Computed values

Task: estimate the DFT (PBEsol) result for the (101) LaCr₂P₂ surface (I4/mmm) (7.1 Å thick film).
Answer: average distance from each atom to its closest neighbor 2.416 Å, vertical distance between the film's topmost and bottommost nuclei 5.948 Å and shortest nearest-neighbor distance 2.287 Å

Task: estimate the HSE06 hybrid DFT result for the (100) ordered AlP₀.₄As₀.₆ surface (C2) (4.4 Å thick film).
Answer: average distance from each atom to its closest neighbor 2.532 Å, vertical distance between the film's topmost and bottommost nuclei 3.702 Å and shortest nearest-neighbor distance 2.473 Å

Task: estimate the DFT (PBEsol) result for a (110)-oriented slab of Zr₄N (thickness of about 11 Å, with substitution of the outermost Zr by Sn).
Answer: average distance from each atom to its closest neighbor 2.281 Å, geometric thickness (center to center of the outermost atoms) 9.981 Å and first-neighbor distance from a substitutional site to the film's host atoms 2.930 Å

Q: What does DFT (PBEsol) give for the (101) Sc₃Co₂Zn surface (P4/mmm) (11.8 Å thick film)?
A: The average distance from each atom to its closest neighbor is 2.599 Å, the vertical distance between the film's topmost and bottommost nuclei is 10.48 Å and the shortest nearest-neighbor distance is 2.402 Å.

Task: estimate the r2SCAN meta-GGA result for the (11-20) La₂Pt₂SbP surface (P3m1) (6.6 Å thick film).
Answer: average distance from each atom to its closest neighbor 2.661 Å, vertical distance between the film's topmost and bottommost nuclei 5.190 Å and shortest nearest-neighbor distance 2.366 Å

Task: estimate the r2SCAN meta-GGA result for the (11-20) TiNb₃C₃ surface (R3m) (4.6 Å thick film).
Answer: average distance from each atom to its closest neighbor 2.040 Å, vertical distance between the film's topmost and bottommost nuclei 3.118 Å and shortest nearest-neighbor distance 1.957 Å

Task: estimate the r2SCAN meta-GGA result for the (010) surface of Mn3Ru2CoAs3 (Amm2) (16.5 Å film).
Answer: average distance from each atom to its closest neighbor 2.460 Å, vertical distance between the film's topmost and bottommost nuclei 15.41 Å and shortest nearest-neighbor distance 2.335 Å

Q: What does HSE06 hybrid DFT give for the (0001) surface of InSnI3 (R-3) (7.8 Å film)?
A: The average distance from each atom to its closest neighbor is 3.228 Å, the vertical distance between the film's topmost and bottommost nuclei is 6.186 Å and the shortest nearest-neighbor distance is 3.216 Å.